First-principles data

rhombohedral perovskite LaCuO$_{3}$, Lu-on-La substitution, 1 out of 8 | HSEsol | density of states within about 0.4 eV of the Fermi level: 0.187 states/eV per atom
In$_{4}$Ga$_{2}$B$_{2}$As$_{7}$N in Cm, middle dopant pair | PBEsol (remark: doubtful: the reference from which the result counts may be unsound) | interaction energy of the pair (negative for attraction): -1.152 eV
Au$_{4}$CuGa in Cmmm, (010) surface plane, film thickness 10.9 Å | AM05 (remark: doubtful: it includes the strain energy of another functional's geometry) | surface energy: 1.2 J/m2
Co$_{3}$PdNi$_{4}$ in Pmm2, Ga-on-Co substitution (next to 6 Co, 2 Ni and 4 Pd), 1 out of 12 | PBEsol | density of states within about 0.4 eV of the Fermi level: 1.198 states/eV per atom | spin polarisation near the Fermi level: -62.82 % | net spin moment of the cell: 29.1 μB | largest spin moment on one atom: 1.789 μB